HISS run on Cu₇Pd₂ [P-31m], (11-20) face, 9.0 Å film finished: calculated bandgap = 0.00 eV
DFT (r2SCAN) run on hafnium monoboride (HfB) [Cmcm], (001) face, 11.2 Å film finished: E_vac − E_F = 3.25 eV